Calculated properties

## LaTc2C2 (space group Fddd)
r2SCAN meta-GGA results
reflectivity (450 nm): 44 %
reflectivity (550 nm): 46 %
reflectivity (633 nm): 54 %
reflectivity (650 nm): 53 %

## La(H$_2$PO$_2$)$_3$ (lanthanum hypophosphite) (space group P$\bar{1}$, no. 2)
r2SCAN meta-GGA results
r2SCAN band gap without spin-orbit coupling: 5.53 eV

## calcium titanium nitride (CaTiN$_2$) (space group P4/nmm, no. 129)
r2SCAN meta-GGA results
electron DOS mass m$_{de}$: 1.1 m_0
conduction band effective density of states N$_c$ at 300 K: 3e+19 cm⁻³
energy difference between the first and second conduction bands: 1.74 eV
m$_h$*: 0.58 m_0
hole density-of-states effective mass: 1.2 m_0
effective density of states in the valence band at 300 K: 3.4e+19 cm⁻³

## lithium actinium iron oxide (LiAc$_2$FeO$_6$) (space group Fm$\bar{3}$m, no. 225)
r2SCAN+U results
ΔE to next VB (same spin): 0.00 eV